- aqueous [Rh(C3H4N2)(H2O)5]³⁺, octahedral, singlet, ligand bound by 1 ring N, protonated at ring N; ligand, in any protonation state: imidazole: B3LYP-D4/C-PCM with 12 explicit outer waters mean coordination bond length ⟨Rh–N(ring)⟩ 1.999 angstrom, Rh–water bond distance (avg.) 2.061 angstrom, number of hydrogen bonds donated to outer-sphere water molecules 10, total number of HBs accepted from the outer solvating waters 3